Simulation summary

L12 Ni<sub>3</sub>Pt [Pm-3m, #221] was studied in DFT-LDA (remark: doubtful: it includes the strain energy of another functional's geometry), where its energy of mixing from Ni and Pt in the Fm-3m structure equals -55.50 meV/atom.